Task: estimate the r²SCAN result for CsIn(HPO4)2 (space group P-1).
Answer: mean Bader charge (Cs) 0.92 e, mean Bader charge (In) 2.14 e, mean Bader charge (H) 0.66 e, mean Bader charge (P) 3.88 e and mean Bader charge (O) -1.52 e

Q: What does r²SCAN give for LaNiRhSnAs (space group P4/nmm, tetragonal)?
A: The absorption of a small sphere in water (400 to 700 nm) is 21 μm²/μm³ and the absorption of a small sphere in water (700 to 1350 nm) is 8.4 μm²/μm³.